HSE06-D3(BJ)//r2SCAN+rVV10 with a ωB97M-V cluster correction run on α-cristobalite SiO2(101) with 4.9 single silanols per nm², reaction O-H* + GeCl4 + H2O → O-GeCl3* + HCl + H2O (first ligand exchange), 1.63 nm² cell (remark: r2SCAN+rVV10 missed its lab check on barriers; a higher saddle may lie on the way; a lower path may exist) finished: activation energy E_a measured from the adsorbed state = 0.78 eV, energy of the activated complex with the isolated reactants taken as zero = -0.48 eV, reverse reaction barrier, measured from an intermediate = 0.39 eV, overall E_a (max. rise from any state to a later state, incl. desorption) = 1.21 eV